Computed values

| crystal | symmetry | method | result |
|---|---|---|---|
| Sc2PtSn | P21/m | r2SCAN+rVV10 | elongation of the equilibrium shape 1.13; flatness of the equilibrium shape 1.053; share of the equilibrium shape on its main form of face 27 %; mean surface energy of the equilibrium shape 1.35 J/m²; formation energy of a 5 nm particle -0.822 eV per atom; sphericity of the equilibrium shape 0.91 |
| joséite-B (Bi4Te2S) | - | r2SCAN+D4 | elongation of the equilibrium shape 1; flatness of the equilibrium shape 2.77; share of the equilibrium shape on its main form of face 54 %; mean surface energy of the equilibrium shape 0.31 J/m²; formation energy of a 5 nm particle -0.134 eV per atom |